Simulation summary

## intermetallic Hf₆PtIn₂ in P6̄2m, No. 189
r2SCAN meta-GGA results
N(E) within ~0.4 eV of E_F: 0.832 states/eV per atom

## Sn3SiC2 in P1
HSE06 hybrid DFT results
N(E) within ~0.4 eV of E_F: 0.097 states/eV per atom

## intermetallic Pt₂Sn₃ in P6₃/mmc, No. 194, lead substituting for platinum (Pb_Pt), 25% Pb doping
HISS results
N(E) within ~0.4 eV of E_F: 0.305 states/eV per atom

## intermetallic Sc₂ZrZn in P4/mmm, No. 123, neutral scandium-on-zirconium antisite defect (Sc_Zr), supercell of 32 atoms
TM results
N(E) within ~0.4 eV of E_F: 1.056 states/eV per atom

## Al₂Ga₃P₂Sb₃ in R3m, No. 160, neutral gallium-on-aluminum antisite defect (Ga_Al) (next to 3 P and 1 Sb), supercell of 30 atoms
r2SCAN+SOC results
remark: doubtful: the average over energy may be far from the value at the Fermi level itself, and can even change the other way
N(E) within ~0.4 eV of E_F: 0.028 states/eV per atom

## AlZr₃C₂ MAX phase, mercury substituting for aluminum (Hg_Al), 1 of 6 replaced
HSE06 hybrid DFT results
N(E) within ~0.4 eV of E_F: 0.248 states/eV per atom

## intermetallic La₃Rh₂ in R3̄, No. 148, neutral lanthanum vacancy defect (Vac_La) (14-fold site), supercell of 30 atoms
DFT-LDA results
N(E) within ~0.4 eV of E_F: 0.747 states/eV per atom

## Ni₄Pt₂Pd₂Si₃Ge in Pm, No. 6
r2SCAN meta-GGA results
N(E) within ~0.4 eV of E_F: 0.199 states/eV per atom
excess enthalpy over a mechanical mixture of P21/m PdPtNi₂Ge₂ and P21/m PdPtNi₂Si₂: 0.855 meV per atom

## BaCaCoN₂ (barium calcium cobalt nitride) in C2/m, No. 12
MS1 results
N(E) within ~0.4 eV of E_F: 0.350 states/eV per atom
spin polarization ratio near the Fermi energy: -37.13 %
largest single-site spin moment (m_max): 1.381 μB

## Ca2PdAl3 in P63/mmc
HSE06 hybrid DFT results
N(E) within ~0.4 eV of E_F: 0.318 states/eV per atom

## CaNi₂O₅ (calcium nickel oxide) in Pmmn, No. 59, platinum substituting for nickel (Pt_Ni), 1 of 8 replaced
r2SCAN meta-GGA results
N(E) within ~0.4 eV of E_F: 0.248 states/eV per atom
spin polarization ratio near the Fermi energy: 25.31 %
net magnetic moment of the simulation cell (spin only): 6.25 μB
largest single-site spin moment (m_max): 0.921 μB

## intermetallic TiTaNb in P3m1, No. 156
DFT (PBEsol) results
N(E) within ~0.4 eV of E_F: 1.430 states/eV per atom

## Cr3Si-type triniobium aluminide
MS0 results
N(E) within ~0.4 eV of E_F: 1.208 states/eV per atom

## intermetallic Ti₅Ru₈Al₃ in P2/m, No. 10, neutral ruthenium vacancy defect (Vac_Ru) (next to 6 Ru and 8 Ti), supercell of 32 atoms
HSE03 results
N(E) within ~0.4 eV of E_F: 0.371 states/eV per atom

## UPO4Cl in Cmcm
r2SCAN meta-GGA results
remark: doubtful
N(E) within ~0.4 eV of E_F: 0.253 states/eV per atom
spin polarization ratio near the Fermi energy: 99.99 %

## Al₂PAs in P1̄, No. 2
r2SCAN meta-GGA results
N(E) within ~0.4 eV of E_F: 0.167 states/eV per atom

## Y3Cu8Ga in Cm, Ag substituting for Cu (site 2 of 4), 1 in 24
r2SCAN+SOC results
N(E) within ~0.4 eV of E_F: 0.510 states/eV per atom

## intermetallic Ag₂CuAl in P4mm, No. 99, zinc substituting for aluminum (Zn_Al), 1 of 8 replaced
r2SCAN meta-GGA results
N(E) within ~0.4 eV of E_F: 0.253 states/eV per atom

## PdPt₂AgO₆ (palladium platinum silver oxide) in Cmmm, No. 65
DFT (PBEsol) results
N(E) within ~0.4 eV of E_F: 0.351 states/eV per atom
excess enthalpy over a mechanical mixture of Cmmm Pt₃AgO₆ and Cmmm Pd₃AgO₆: -24.51 meV per atom

## ZrNiInSe₃ (zirconium nickel indium selenide) in Cmcm, No. 63, neutral nickel-on-zirconium antisite defect (Ni_Zr), supercell of 36 atoms
HISS results
N(E) within ~0.4 eV of E_F: 0.348 states/eV per atom

## intermetallic La₂Au₃Zn₆ in P31m, No. 157, neutral gold-on-lanthanum antisite defect (Au_La), supercell of 33 atoms
WC results
N(E) within ~0.4 eV of E_F: 0.512 states/eV per atom

## TaPtTe₅ (tantalum platinum telluride) in P2₁/m, No. 11
r2SCAN+D3(BJ) results
N(E) within ~0.4 eV of E_F: 0.254 states/eV per atom

## intermetallic Zr₃V₂Ag in P4/mmm, No. 123
DFT-LDA results
N(E) within ~0.4 eV of E_F: 1.377 states/eV per atom

## B2 nickel monoaluminide, hafnium substituting for aluminum (Hf_Al), 6.25% Hf doping
BEEF-vdW results
N(E) within ~0.4 eV of E_F: 0.451 states/eV per atom

## BaIrRhP₂ (barium iridium rhodium phosphide) in I4̄m2, No. 119, neutral iridium-on-rhodium antisite defect (Ir_Rh), supercell of 25 atoms
r2SCAN+SOC results
N(E) within ~0.4 eV of E_F: 0.502 states/eV per atom

## niobium digermanide (NbGe₂) in P3₂12, No. 153, vanadium substituting for niobium, 1 of 9 replaced
HISS results
N(E) within ~0.4 eV of E_F: 0.277 states/eV per atom

## intermetallic SrIr₅Zn₇ in C2, No. 5, neutral iridium-on-zinc antisite defect (Ir_Zn) (next to 4 Ir and 6 Zn), supercell of 26 atoms
HSE06 hybrid DFT results
N(E) within ~0.4 eV of E_F: 0.512 states/eV per atom

## Sc4Se3S in Cmmm
r2SCAN meta-GGA results
N(E) within ~0.4 eV of E_F: 0.500 states/eV per atom

## intermetallic Nb₁₂CuPb₃ in Fm3̄, No. 202
optPBE-vdW results
N(E) within ~0.4 eV of E_F: 1.261 states/eV per atom

## intermetallic ZrPtZn₂ in F4̄3m, No. 216, silver substituting for zinc (Ag_Zn) (next to 4 Pt and 4 Zn), 1 of 16 replaced
DFT (PBEsol) results
N(E) within ~0.4 eV of E_F: 0.438 states/eV per atom

## BaGa4Al3 in P4/mmm, Zn substituting for Al (8-fold site), 4.17% Zn
r2SCAN+SOC results
N(E) within ~0.4 eV of E_F: 0.263 states/eV per atom

## W₃TaS₂Se₆ in P6̄m2, No. 187, arsenic substituting for selenium (As_Se) (site 1 of 3), 1 of 18 replaced
r2SCAN meta-GGA results
N(E) within ~0.4 eV of E_F: 0.183 states/eV per atom